First-principles data

NbO2 [I4_1/amd, #141], -1.5% equibiaxial strain in (110) by SCAN → calculated E_g 0.00 eV; vs experiment: unstrained NbO2 (I41/a): band gap = 0.88 eV
Cd3SeTe2 [P-6m2, #187] by HSE03 → calculated E_g 0.00 eV